First-principles data

[ωB97M-V//ωB97X-D3(BJ)] appearance of Ca⁺ from gas-phase CaI under electron impact (co-products: I + 2 e⁻) (remark: not checked against measurements): thermochemical threshold energy at 0 K = 8.74 eV
[PBE0-D3(BJ)//ωB97X-D3(BJ)] loss of H⁻ from SiHClI on gas-phase electron attachment to leave neutral SiClI (remark: not checked against measurements): thermochemical threshold energy at 0 K = 1.53 eV
[B2GP-PLYP-D3(BJ)//ωB97X-D3(BJ)] gas-phase ion-pair formation e⁻ + Co(CO)(NO)(CNMe) → Co(CO)(CNMe)⁺ + NO⁻ + e⁻, CNMe: methyl isocyanide (remark: not checked against measurements): thermochemical threshold energy at 0 K = 7.17 eV
[CCSD(T)//ωB97X-D3(BJ)] the gas-phase dissociative ionization e⁻ + Ge(O)Me2 → Ge(O)Me + CH3⁺ + 2 e⁻ (remark: not checked against measurements): thermochemical threshold energy at 0 K = 12.72 eV